H-covered diamond(111), reaction H* + H* → H2(g) (recombinative desorption) at two neighbouring top atoms (C-H and C-H), slab area 0.88 nm² per cell by r2SCAN+rVV10 (remark: this method missed its lab check on barriers; a spin crossing wasn't calculated) => barrier height ΔE‡ 4.20 eV, largest energy rise from any state to any later state along the reaction coordinate, including product desorption 4.20 eV
the reaction Ru(C6H6)(chd)* → Ru(cyclo[CCHCHCHCHCH])(chd)* + H* on Ru(0001) precovered with 2.5 CN per nm², 1.59 nm² cell, chd: 1,3-cyclohexadiene by harmonic transition-state theory on rev-vdW-DF2 (remark: this method missed its lab check on clean surfaces' barriers; any barrier to entering the layer is left out) => log10(reaction probability per collision from the gas) at 300 °C, site blocking by the layer ignored 0.0
gaseous Ge(CH2SiMe3)Cl3⁺, doublet, cation of: trichloro(trimethylsilylmethyl)germane by ωB97X-D3(BJ) => stockholder (Hirshfeld) charge on Ge 0.45 e, Hirshfeld charge on the trimethylsilylmethyl ligand 0.77 e, min. signed Hirshfeld charge on one Cl atom -0.08 e, max. Hirshfeld charge on one Cl atom -0.06 e, integrated spin density on the Ge atom (Hirshfeld partitioning) 0.02, Hirshfeld spin population on the trimethylsilylmethyl ligand 0.97
gas-phase ion-pair formation e⁻ + SiCl2(NHMe2) → SiCl2⁻ + HNMe2⁺ + e⁻ by ωB97M-V//ωB97X-D3(BJ) (remark: not checked against measurements) => thermochemical onset at 0 K 8.29 eV
bare Mo(110) versus amorphous SiO2 with 4.1 F per nm², initial uptake of MoCl5 after the inhibitor aniline (100 Pa; a full layer wherever it stays), precursor at 10 Pa by transition-state theory on r2SCAN+rVV10 (no better than guessing on published processes) (remark: this method missed its lab check on sticking probabilities; first steps on ideal surfaces, not a film's selectivity; one patch of a glass that a learned potential made; the limits are for a further step that takes 1 s or no time; the slab has a lower form; this approach missed its lab check on selectivity) => lower limit of log10 of the uptake rate on Mo(110) over that on fluorinated SiO2 (250 °C) 10.7, lower limit of log10 of the uptake rate on Mo(110) over that on fluorinated SiO2 (400 °C) 7.6, lower limit of log10 of the uptake rate on Mo(110) over that on fluorinated SiO2 (550 °C) 6.3, upper limit of log10 of the uptake rate on Mo(110) over that on fluorinated SiO2 (250 °C) 13.8, upper limit of log10 of the uptake rate on Mo(110) over that on fluorinated SiO2 (400 °C) 14.8, upper limit of log10 of the uptake rate on Mo(110) over that on fluorinated SiO2 (550 °C) 15.4
hydroxylated α-cristobalite SiO2(101) (single silanols, 4.9 OH/nm²), band of the Si-O stretch of OH bonded to Si (mixed with the motion of the slab's own bonds; one mode per cell) at the reacting site before the step O-SiH2I* + H2O → O-SiH2(OH)* + HI (earlier: SiH2I2 binds at O-H and loses I as HI), supercell cross-section 1.6 nm² by DFT-PBEsol (remark: not checked against measurements; rough, from few k-points) => integrated IR absorption intensity per cell, summed over both in-plane polarisations 7.8 km/mol
polar orthorhombic (Pca21) ZrO2 with Ni on 3.12% of the cation sites and compensating vacancies on 1.56% of the O sites, mechanically free, single Zr31NiO63 SQS, monodomain, long axis as 1, polarization as 3, sign of P taken from the fluorite reference by DFT-r2SCAN (remark: not checked against measurements) => piezoelectric coefficient d33 -1.5 pm/V, piezoelectric coefficient d31 -3.6 pm/V, piezoelectric coefficient d32 -3.0 pm/V, piezoelectric coefficient d15 -3.6 pm/V, piezoelectric coefficient d24 8.8 pm/V, effective thin-film piezoelectric constant d33,f, clamped in plane, along c -3.49 pm/V
amorphous Al2O3 with 7.2 OH per 100 Å² of surface, tetrakis(tert-butoxo)hafnium adsorbed, surface cell area 2.22 nm², p = 10 Pa by transition-state theory on r2SCAN+rVV10 (remark: not checked against measurements; includes a surface proton's move; one patch of a glass that a learned potential made; the slab has a lower form) => lg θeq for molecular adsorption at 250 °C, with no reactions considered -0.5
gas-phase bond fission of CrO2I2 yielding CrO2I + I by ωB97M-V//ωB97X-D3(BJ) (remark: not checked against measurements; unsure, as CCSD(T) disagrees; the double hybrid and the other functionals disagree) => bond dissociation energy at 0 K 1.47 eV
Cu3Au intermetallic [Pm-3m], (111) superlattice intrinsic stacking fault, translation vector 1/3[-1-12], at a constant stress giving 3% elongation along the plane normal, with the work against it counted by RPBE on r2SCAN geometries (remark: the same calculation in r2SCAN missed its lab check) => planar fault energy 26.9 mJ/m²
wurtzite AlN with B on 4.17% of the cation sites, (0001) film at +3% biaxial strain, one quasi-random Al46B2N48 cell, single domain by DFT-PBEsol (remark: the same calculation in r2SCAN+rVV10 missed its lab check) => out-of-plane d33,f of a substrate-clamped film 8.29 pm/V
HF-induced splitting of AlF2(H2O)-OAl(OH)2(H2O) (Al2O3 model cluster) at its Al–O bond with H3O⁺ as co-reactant under aqueous conditions, microsolvated by 3 additional H2O, c(preassociated etchant) = 1 mol/L, entering ligand first adds to the metal center by r2SCAN-D4/SMD//B3LYP-D4 (remark: this method missed its lab check; includes the metal's uptake of water; the metal may hold too few waters; forms with a further bridge, which can be much lower, were left out) => Gibbs free energy of the reactant complex relative to the separated reactants at 25 °C -49.9 kJ mol⁻¹, G(TS1) − G(separated reactants) for Al–F formation at 25 °C -9.8 kJ mol⁻¹, relative Gibbs energy ΔG of the intermediate (bond uncleaved, incoming non-water group bound to the metal, 25 °C, separated reactants as zero) -70.8 kJ mol⁻¹, ΔG of TS2 vs. separated reactants (Al–O cleavage, 25 °C) -37.8 kJ mol⁻¹, relative free energy of the product complex (PC) at 25 °C, with the sum of the isolated reactants set to zero -47.8 kJ mol⁻¹
a-InGaZnO4 functionalized with OH at 6.9 groups/nm², surface Ga atom (bonded to 4 O, and to N of the adsorbate; 2.3 Å below the adsorbate-free surface's top heavy atom) beside intact adsorbed HNMe2, coverage 0.86 × 10¹⁴ cm⁻² by HSE06 ΔSCF on r2SCAN+rVV10 geometries (remark: its lab check passed, but had no case like this; one small patch, and a learned potential made the glass; the surface is metastable, as it has a lower form) => Ga 2p3/2 CLS relative to the substrate component 0.49 eV
amorphous mixed oxide of indium, gallium and zinc in the atomic proportions 2:2:1, In atom (with a share of the trapped electrons; neighbours O at 2.21, 2.24, 2.30, 2.47 and 2.63 Å; nearest metal Zn at 2.73 Å; 3.31 Å from the defect) at interstitial H (charge -1; as a hydroxyl; nearest metals Ga at 2.3 Å, Ga at 2.8 Å, In at 2.9 Å, Zn at 2.9 Å and In at 3.3 Å) by DFT-r2SCAN (remark: such values missed their lab check, which had only other elements; a learned potential made the glass; metals trap two of the electrons, and in HSE06 such forms are almost never as stable as charge +1; includes a lasting rearrangement of the glass) => ¹¹⁵In quadrupolar coupling constant C_Q -316 MHz, asymmetry parameter of the nuclear quadrupole interaction 0.29
gaseous ScEtCl2, name: dichloro(ethyl)scandium by ωB97M-V//ωB97X-D3(BJ) (remark: not checked against measurements) => first vertical ionization energy 9.40 eV, adiabatic ionization energy 8.50 eV, EA_v 0.68 eV, EA (adiabatic, to the rearranged anion) 1.21 eV, vertical detachment energy of the rearranged negative ion 1.60 eV
nickel monosilicide [Pnma], Nb_Ni by DFT-r2SCAN => relaxation volume V_rel calculated with a supercell of 192 lattice sites 11.5 Å³, separation between the defect atom and its nearest Si neighbour 2.42 Å, Nb defect-atom offset from the site center, Δr 0.25 Å, Bader net charge of the niobium atom forming the defect 0.86 e
oxygen vacancy near the a-Al2O3/a-InGa3Zn2O8 interface, at a depth of 3.0 Å in amorphous Al2O3 from interface 1, 3-fold coordinated by Al by DFT-r2SCAN (remark: one site in one model; one charge is only metastable; the same calculation in HSE06 missed its lab check) => (+1/0) charge transition level above the a-InGa3Zn2O8 VBM 1.90 eV
(311) twin boundary in rutile TiO2 by DFT-r2SCAN (remark: may depend on the cell's size) => radius of the largest empty sphere, measured to the nearest atom center 2.00 Å
amorphous mixed oxide of indium, gallium and zinc in the atomic proportions 1:2:1, Zn atom (bonded to 3 O; to 4 O without the defect; 1.56 Å from the defect) at an O vacancy (charge 0; the missing O was bonded to 1 Ga and 3 Zn; nearest metals Zn at 1.5 Å, Zn at 1.6 Å, Zn at 1.6 Å, Ga at 2.7 Å and In at 3.5 Å) by DFT-r2SCAN (remark: not checked against measurements; a learned potential made the glass; with the core hole its sign may differ) => initial-state Zn 1s core-level binding energy shift relative to the Zn average in the defect-free film 0.32 eV, initial-state Zn 1s core-level binding energy shift relative to the same atom in the defect-free structure 0.54 eV
pseudomorphic V/WC(0001) with a clean, W-terminated substrate by r2SCAN+rVV10 => lower principal epitaxial strain with respect to its own bcc (110) (positive = tensile) -2.3 %, larger principal misfit strain relative to its own bcc (110) (tensile positive) 19.7 %, εxx = εyy relative to fcc (111) at equal atomic volume (positive = tension) 9.7 %
cobalt disilicide [Fm-3m], C randomly substituted for Si, 2.9 defects per 100 lattice sites, i.e. 4% of the Si sublattice by r2SCAN on PBEsol geometries (remark: many defects may have changed form on relaxing) => approximate Co share of the projected DOS at the Fermi level 79 %, approximate Si share of the projected DOS at the Fermi level 20 %, approximate C share of the projected DOS at the Fermi level 1 %
aqueous conversion of [ZnCl(OH)(H2O)2] (tetrahedral, singlet) to [ZnCl(OH)(H2O)3] (trigonal bipyramidal, singlet), mass-balanced with liquid-phase water by ωB97M-V/SMD//B3LYP-D4 with 12 explicit outer waters and a learned potential's vibrations (remark: not checked against measurements; unsure by about 10 kJ/mol) => ΔG⦵ at 25 °C 4.0 kJ mol⁻¹
amorphous indium-gallium oxide (1:1 In:Ga), O atom (of a hydroxyl; neighbours Ga at 1.89 Å (which has 4 O), In at 2.28 Å (6 O); H at 0.971 Å; 0.97 Å from the defect) at an O vacancy holding two H (charge +2; as one H on metal and a hydroxyl; the missing O was bonded to 1 In and 2 Ga; nearest metals Ga at 1.8 Å, Ga at 1.9 Å, In at 2.4 Å, Ga at 3.4 Å and In at 3.8 Å) by DFT-r2SCAN (remark: such values missed their lab check; a learned potential made the glass) => oxygen-17 quadrupolar coupling C_Q -7.35 MHz, asymmetry parameter of the nuclear quadrupole interaction 0.74
RuSi [Pm-3m], Cl trapped at a vacancy of Ru, Cl next to 6 Si and 2 Ru, including the vacancy's formation, Cl taken from HCl with release of H2, removed Ru referred to the pure element by RPBE on rescaled r2SCAN geometries (remark: not checked against measurements) => E_sol (no ZPE) 7.01 eV, solution energy with zero-point vibrational energy (ZPVE) evaluated at the r2SCAN level 7.01 eV